Simulation summary

Formula	Symmetry	Case	Functional	Remark	E_form [eV]
GaGeSb	P-3m1	neutral Sb_Ge center, 24-atom host supercell, chemical potentials taken from the elemental phases	HSE06 hybrid DFT	doubtful: it includes the strain energy of another functional's geometry	0.72
Hf5IrGa2	Fmmm	neutral Ga vacancy, 32-atom cell, from the pure elements	r2SCAN meta-GGA	-	2.31